DFT results

| compound | symmetry | functional | result |
|---|---|---|---|
| Sr₃GaN₃ | P6₃/m, #176 | a fit to the RPA's screening (on r²SCAN's bands) | inverse screening length μ 1.26 Å⁻¹ |
| Rh₄GaGe₃ | R3, #146 | r²SCAN+rVV10, from the Fermi surface | mean intraband plasma frequency 2.99 eV |